DFT results

crystal & symmetry & system & theory & remark & result \\
\hline
tetragonal Mg₃SnTe₄ & P4/mmm & - & HSE06 & - & bulk elastic modulus 48 GPa \\
IrPt3Si8 & Pm-3m & - & MACE-MPA-0 (machine-learned potential) & - & v_L (polycrystal) 4.811 km/s; transverse sound velocity v_t of the polycrystalline aggregate 1.891 km/s; Debye temperature from elastic constants 252.0 K \\
tetragonal KNbO₃ & - & - & HSE06 & - & calculated band gap E_g 2.96 eV \\
tetragonal Sc₃HgGa₂ & P4/mmm & - & PET-OMAD-S (machine-learned potential) & - & Hill-averaged shear modulus G_H 33.01 GPa; Young's modulus (Voigt–Reuss–Hill average) 87.17 GPa; stiffness matrix element C11 98.10 GPa; stiffness matrix element C12 68.92 GPa; stiffness matrix element C13 74.92 GPa; stiffness matrix element C33 94.36 GPa \\
hexagonal CdYZn₄ & P6/mmm & - & HSE06 & - & V/N 18.8 Å3/atom \\
tetragonal CdSnN₂ & I4̄2d & lattice parameters set to CdGeN₂ values & PET-MAD-S 1.6 (machine-learned potential) & - & frequency of the lowest Γ-point optical mode (negative values denote imaginary frequencies) 93.80 1/cm \\
rhombohedral Ba₂AuCu & R3m & ε = +2.4% along [11̄00], all other strain components zero & PET-OMAD-S (machine-learned potential) & without LO-TO splitting & maximum zone-center phonon frequency (no LO-TO splitting) 137 1/cm \\
Na3AsS4 & Pmn21 & - & r²SCANh+SOC & - & calculated band gap E_g 3.38 eV \\
orthorhombic ordered K₀.₂₅Rb₀.₇₅BrF & Amm2 & - & r2SCAN & - & average electron effective mass 1.26 m0 \\
NbTe2Br2 & P-1 & +3% biaxial strain in the (001) plane & r²SCAN+D3(BJ) & - & V/N 30.7 Å3/atom \\
monoclinic Cu₂SiS₃ & Cc & -1.5% (001) biaxial strain & PBEsol & - & strain-induced change in total energy 4.438 meV per atom; mean in-plane stress (negative in compression) -2.802 GPa \\
Ir3Ga2Al & P4/mmm & - & LDA & - & V/N 13.5 Å3/atom \\
SrCaY2Au4Zn4 & C2/m & +2.4% biaxial strain in the (001) plane & r2SCAN & - & cell parameter a 17.39 angstrom; unit-cell parameter b 4.629 angstrom; unit-cell parameter c 7.717 angstrom; ρ_calc 8.231 g/cm^3; average nearest-neighbor distance ⟨d_NN⟩ 2.773 angstrom; minimum first-shell coordination distance d_min of Zn 2.581 angstrom \\
monoclinic LiCu₂VSe₃S & Cm & - & r2SCAN & - & highest Gamma-point phonon wavenumber of the calculated cell 453.7 1/cm; E_mix (ref. LiCu₂VSe₄ and LiCu₂VS₄, both P4̄2m) -1.885 meV per atom \\
MgZn5Te6 & Pmm2 & - & PBEsol & - & average electron effective mass 0.10 m0 \\
tetragonal Sr₃Al₂S₆ & I4/mmm & - & r2SCAN & - & calculated band gap E_g 0.23 eV \\
hexagonal ordered YNiGe₀.₅Si₀.₅ & P6̄m2 & - & PET-OMat-S (machine-learned potential) & without LO-TO splitting & maximum zone-center phonon frequency (no LO-TO splitting) 309 1/cm \\
cubic HfFe₅ & F4̄3m & under 7.5 GPa pressure & optPBE-vdW & - & magnetic moment 1.64 Bohr magnetons per atom \\
monoclinic HgTl₂PbCl₄ & C2/m & - & r2SCAN & - & minimum first-shell coordination distance d_min of Cl 2.881 angstrom; longest Cl–neighbour distance in the first coordination sphere 3.265 angstrom \\
tetragonal YPt₃P & I4mm & - & optB88-vdW & - & average DOS within approximately ±0.2 eV of the Fermi level 0.398 states/eV per atom \\
rhombohedral AgCuF₆ & R3̄ & - & HISS & - & calculated band gap E_g 3.55 eV \\
CdHg3Zn4S8 & P3m1 & - & r2SCAN & - & average electron effective mass 0.12 m0 \\
BaYAu2 & P4/mmm & - & r2SCAN & doubtful & average DOS within approximately ±0.2 eV of the Fermi level 0.767 states/eV per atom \\
CdMg3S3Se & R3m & - & r²SCAN+D3(BJ)-ATM & - & direction-averaged optical dielectric constant 4.261; long-wavelength index of refraction (isotropic average) 2.064; birefringence Δn (n_e − n_o) -0.011 \\